We ran PBE0-D4//rev-vdW-DF2 on the sublimation 1/2 Al2(CH2SiMe3)4(OSiMe3)2(s) → AlC11H31OSi3(g) (CH2SiMe3 has SMILES C[Si](C)(C)[CH2-]) (molecular crystal, P-1 symmetry, primitive-cell Z = 2, hypothetical structure with the In analogue as template) (remark: the same calculation in rev-vdW-DF2 missed its lab check on differences between like compounds) and found that its static sublimation energy (no vibrations) is 178.9 kJ/mol and its sublimation enthalpy at 298 K (estimated as the static energy minus 2RT) is 174.0 kJ/mol.
When solid Li(C17H35N4) (C17H35N4 has SMILES CCN(CC)CCN=C(C)C=C(C)[N-]CCN(CC)CC) (molecular solid crystallizing in P-1, primitive cell containing 4 formula units) is calculated with PBE0-D4//rev-vdW-DF2 (remark: the same calculation in rev-vdW-DF2 missed its lab check on differences between like compounds), the static sublimation energy (no vibrations) is 111.0 kJ/mol, the sublimation enthalpy at 298 K (estimated as the static energy minus 2RT) is 106.0 kJ/mol and the D4 dispersion part of the static sublimation energy is 124.8 kJ/mol.
We ran PBE0-D4//rev-vdW-DF2 on the sublimation Nb2(C3H9NSi)2(NMe2)6(s) → Nb2(C3H9NSi)2(NMe2)6(g) (C3H9NSi has SMILES C[Si](C)(C)[N-2]) (molecular crystal, P-1 symmetry, primitive-cell Z = 6, hypothetical structure with the Ta analogue as template) (remark: the same calculation in rev-vdW-DF2 missed its lab check on differences between like compounds) and found that its static sublimation energy (no vibrations) is 112.0 kJ/mol, its sublimation enthalpy at 298 K (estimated as the static energy minus 2RT) is 107.0 kJ/mol and its D4 dispersion part of the static sublimation energy is 132.5 kJ/mol.
When the sublimation Mg2(NiPr2)2(tBu)2(s) → Mg2(NiPr2)2(tBu)2(g) (molecular solid crystallizing in P21/c, primitive cell containing 4 formula units) is calculated with PBE0-D4//rev-vdW-DF2 (remark: the same calculation in rev-vdW-DF2 missed its lab check on differences between like compounds), the static sublimation energy (no vibrations) is 107.8 kJ/mol, the sublimation enthalpy at 298 K (estimated as the static energy minus 2RT) is 102.9 kJ/mol and the D4 dispersion part of the static sublimation energy is 124.4 kJ/mol.
We ran r2SCAN-D4//rev-vdW-DF2 on solid Cr(CH2tBu)4 (CH2tBu has SMILES CC(C)(C)[CH2-]) (molecular crystal, space group Pbca, 8 formula units per primitive cell, an ordered model of a disordered crystal) (remark: the same calculation in rev-vdW-DF2 missed its lab check on differences between like compounds) and found that its static sublimation energy (no vibrations) is 95.1 kJ/mol, its sublimation enthalpy at 298 K (estimated as the static energy minus 2RT) is 90.1 kJ/mol and its D4 dispersion part of the static sublimation energy is 74.3 kJ/mol.
We ran r2SCAN+rVV10//rev-vdW-DF2 on the sublimation 1/3 Ni3(hfac)6(s) → NiC10F12H2O4(g) (molecular solid with P21/c symmetry, 4-formula-unit primitive cell, idealized ordered version of a disordered crystal) (remark: the same calculation in rev-vdW-DF2 missed its lab check on differences between like compounds) and found that its static sublimation energy (no vibrations) is 153.0 kJ/mol and its sublimation enthalpy at 298 K (estimated as the static energy minus 2RT) is 148.1 kJ/mol.
When the sublimation Cu4(O2CCF3)4(s) → Cu4(O2CCF3)4(g) (molecular crystal, space group P21/c, 4 formula units per primitive cell, an ordered model of a disordered crystal) is calculated with PBE0-D4//rev-vdW-DF2 (remark: the same calculation in rev-vdW-DF2 missed its lab check on differences between like compounds), the static sublimation energy (no vibrations) is 145.0 kJ/mol, the sublimation enthalpy at 298 K (estimated as the static energy minus 2RT) is 140.0 kJ/mol and the D4 dispersion part of the static sublimation energy is 150.2 kJ/mol.
When solid Sr(hmds)2(tmeda) (molecular solid crystallizing in C2/c, primitive cell containing 2 formula units) is calculated with r2SCAN-D4//rev-vdW-DF2 (remark: the same calculation in rev-vdW-DF2 missed its lab check on differences between like compounds), the static sublimation energy (no vibrations) is 144.5 kJ/mol, the sublimation enthalpy at 298 K (estimated as the static energy minus 2RT) is 139.6 kJ/mol and the D4 dispersion part of the static sublimation energy is 94.3 kJ/mol.
We ran r2SCAN-D4//rev-vdW-DF2 on solid Sr(C17H29)2(thf) (C17H29 has SMILES CC(C)(C)c1cc(C(C)(C)C)[c-](C(C)(C)C)c1) (molecular crystal, P21/c symmetry, primitive-cell Z = 4, hypothetical structure with the Ba analogue as template) (remark: the same calculation in rev-vdW-DF2 missed its lab check on differences between like compounds) and found that its static sublimation energy (no vibrations) is 145.5 kJ/mol, its sublimation enthalpy at 298 K (estimated as the static energy minus 2RT) is 140.6 kJ/mol and its D4 dispersion part of the static sublimation energy is 107.0 kJ/mol.
We ran PBE0-D4//rev-vdW-DF2 on solid Ru(C8H10)(acac)2 (C8H10 has SMILES C1=CC2C=CC1CC2) (molecular lattice, space group P21, primitive-cell Z = 8) (remark: the same calculation in rev-vdW-DF2 missed its lab check on differences between like compounds) and found that its static sublimation energy (no vibrations) is 113.7 kJ/mol, its sublimation enthalpy at 298 K (estimated as the static energy minus 2RT) is 108.8 kJ/mol and its D4 dispersion part of the static sublimation energy is 129.6 kJ/mol.
When solid Y(C11H21Si2)3 (C11H21Si2 has SMILES C[Si](C)(C)c1cc[c-]([Si](C)(C)C)c1) (molecular crystal, space group P21/c, 4 formula units per primitive cell) is calculated with PBE0-D4//rev-vdW-DF2 (remark: the same calculation in rev-vdW-DF2 missed its lab check on differences between like compounds), the static sublimation energy (no vibrations) is 153.4 kJ/mol, the sublimation enthalpy at 298 K (estimated as the static energy minus 2RT) is 148.4 kJ/mol and the D4 dispersion part of the static sublimation energy is 192.1 kJ/mol.
When solid Fe(C14H8F6) (C14H8F6 has SMILES FC1(F)C(F)(F)C(F)([c-]2cccc2)C1(F)[c-]1cccc1) (molecular solid crystallizing in P21/c, primitive cell containing 4 formula units) is calculated with r2SCAN-D4//rev-vdW-DF2 (remark: the same calculation in rev-vdW-DF2 missed its lab check on differences between like compounds), the static sublimation energy (no vibrations) is 95.2 kJ/mol, the sublimation enthalpy at 298 K is 90.2 kJ/mol and the D4 dispersion part of the static sublimation energy is 57.8 kJ/mol.
We ran rev-vdW-DF2 on solid Lu(C5H4SiMe3)3 (C5H4SiMe3 has SMILES C[Si](C)(C)c1cc[cH-]c1) (molecular crystal, space group Pbca, 8 formula units per primitive cell) (remark: this method missed its lab check on differences between like compounds; this functional's sublimation energies depend on the pseudopotentials) and found that its static sublimation energy (no vibrations) is 153.0 kJ/mol, its sublimation enthalpy at 298 K (estimated as the static energy minus 2RT) is 148.0 kJ/mol, its energy to separate the crystal into unrelaxed molecules is 164.9 kJ/mol and its energy change of a free molecule on relaxing from its shape in the crystal is -11.9 kJ/mol.
When solid Cu(C5H2F7N2)2 (C5H2F7N2 has SMILES N=C(C(F)=C([NH-])C(F)(F)F)C(F)(F)F) (molecular solid crystallizing in P42/n, primitive cell containing 4 formula units) is calculated with r2SCAN+rVV10//rev-vdW-DF2 (remark: the same calculation in rev-vdW-DF2 missed its lab check on differences between like compounds), the static sublimation energy (no vibrations) is 140.9 kJ/mol and the sublimation enthalpy at 298 K is 136.3 kJ/mol.
We ran PBE0-D4//rev-vdW-DF2 on solid Cr(tBu-amd)2(C5H7N2) (C5H7N2 has SMILES Cc1cc(C)[n-]n1) (molecular solid crystallizing in P21/c, primitive cell containing 4 formula units) (remark: the same calculation in rev-vdW-DF2 missed its lab check on differences between like compounds) and found that its static sublimation energy (no vibrations) is 117.3 kJ/mol, its sublimation enthalpy at 298 K (estimated as the static energy minus 2RT) is 112.4 kJ/mol and its D4 dispersion part of the static sublimation energy is 137.4 kJ/mol.
When the sublimation 1/4 Tl4(OtBu)4(s) → TlC4H9O(g) (molecular crystal, space group P-43n, 8 formula units per primitive cell) is calculated with rev-vdW-DF2 (remark: this method missed its lab check on differences between like compounds; this functional's sublimation energies depend on the pseudopotentials), the static sublimation energy (no vibrations) is 134.8 kJ/mol and the sublimation enthalpy at 298 K (estimated as the static energy minus 2RT) is 129.9 kJ/mol.